Calculated properties

We ran GGA-PBEsol on orthorhombic cesium lead bromide (010) (film thickness 9.1 Å) and found that its electron affinity is 2.74 eV.

When S replacing N (site 1 of 2) in Ga₃N₂As [P3m1] (1/8 substitution) is calculated with WC, the density of states within about 0.4 eV of the Fermi level is 0.139 states/eV per atom.

We ran HSE06 hybrid DFT on a neutral Bi-on-Te antisite (6-fold site) in a sheet of bismuth telluride (calculated in a cell of 35 atoms) and found that its calculated widest gap near the Fermi level is 0.727 eV, its calculated gap between filled and empty levels is 0.288 eV and its largest spin moment on one atom is 0.237 μB.

We ran DFT-LDA on Cs₂ZrPAs [Immm] (remark: doubtful: it includes the strain energy of another functional's geometry) and found that its formation energy is -0.26 eV/atom.

We ran GGA-PBE on a neutral Ge interstitial in Si4GeC3 [P-43m] (32-atom cell) and found that its density of states within about 0.4 eV of the Fermi level is 0.101 states/eV per atom.

We ran PBE+D3(BJ) on Sb₄Se₃SI₄ [Pm] and found that its volume is 30.3 Å³/atom.

We ran GGA-PBEsol on Pb replacing Ga in InGaPAs [R3m] (1/7 substitution) and found that its lattice constant a is 4.123 Å, its lattice constant c is 20.18 Å, its mean distance from the doped site to its 4 nearest neighbours is 2.749 Å and its change in volume per atom is 2.930 %.

When cubic cobalt monogermanide (001) (film thickness 9.2 Å) is calculated with GGA-PBE, the work function is 4.20 eV.

When Cd₄S₂SeTe [Pm] is calculated with GGA-PBEsol (remark: doubtful: the gap is so narrow that the bands may be inverted), the hole mass (harmonic mean over directions) is 0.148 m_e.

When InGaSb₂ (100) [Pmn2₁] (film thickness 4.4 Å) is calculated with GGA-PBEsol, the electron affinity is 3.77 eV.

When a neutral Sn interstitial in alpha-Sn [Fd-3m] (32-atom cell) is calculated with GGA-PBEsol, the density of states within about 0.4 eV of the Fermi level is 0.152 states/eV per atom.

We ran r2SCAN meta-GGA on a neutral vacancy on the S sublattice (site 1 of 3) in WMoS₃Te [P3m1] (24 atoms per supercell, pure elements as reference) (remark: doubtful: it includes the strain energy of another functional's geometry) and found that its formation energy is 3.21 eV.

When Zr₂AlN MAX phase (101̄0) (film thickness 11.3 Å) is calculated with r2SCAN meta-GGA, the work function is 3.90 eV.

When S replacing P (next to 4 Mo and 2 Ti) in TiMoP₂ [Imm2] (1/18 substitution) is calculated with r2SCAN meta-GGA, the density of states within about 0.4 eV of the Fermi level is 0.300 states/eV per atom.

We ran GGA-PBE on Cl substituting for Te (next to 2 Mn and 2 Zn) in MnZn2Te3 [Cm] (1 in 18) and found that its substitution energy is 0.18 eV.

When trigonal Se [P3221] is calculated with r2SCAN+D3(BJ), the calculated widest gap near the Fermi level is 1.125 eV and the calculated gap between filled and empty levels is 1.125 eV. When Se (P3221) is measured, the band gap is 1.74 eV.